At the transition-state theory on HSE06-D3(BJ)//r²SCAN+rVV10 with a ωB97M-V cluster correction level, the etch step (*N)2(*NH)SiH + HCl(g) → (*N)2(*NH)SiCl + H2(g) (HCl replacing H) on β-Si$_{3}$N$_{4}$(0001) with surface group densities of 6.0 nm⁻² for NH$_{2}$ and 6.0 nm⁻² for NH (lateral cell size: 1.50 nm²) (remark: r2SCAN+rVV10 missed its lab check on barriers; a higher saddle may lie on the way; a proton is already shared or passed in the adsorbed state) shows a log10 of the rate constant in s⁻¹ for reaction from the adsorbed state at 25 °C of -18.8, a log10 of the rate constant in s⁻¹ for reaction from the adsorbed state at 250 °C of -4.9 and a log10 of the rate constant in s⁻¹ for reaction from the adsorbed state at 600 °C of 2.6.